DFT results

At the LDA level, Al6PAs5 (C222) (remark: doubtful) shows an electron effective mass of 0.38 m₀.
According to LDA (VWN), CaZnGa4O8 (F-43m) has an electron effective mass of 0.25 m₀.
At the TASK level, Hg₂Mg₂Se₃Te (P3m1) shows an electron effective mass of 0.13 m₀.
At the optB88-vdW+U level, Ir₃CoSb₄TeSe₃ (R3) shows an electron effective mass of 0.42 m₀.
At the r2SCAN level, Zn2Cd2Se2TeS (P1) shows an electron effective mass of 0.12 m₀.
According to rev-vdW-DF2, Ga₃Y₂N₅ (Imm2) has an electron effective mass of 0.91 m₀.
According to r2SCAN, Sn₂NiRuNb₂ (I-42d) has an electron effective mass of 0.71 m₀.
At the r2SCAN level, TiAg₂S₃ (Cc) (remark: doubtful) shows an electron effective mass of 1.65 m₀.